1. trigonal VPt3Se6Te2 [P3m1]: r²SCAN net magnetic moment 0.1 μB per atom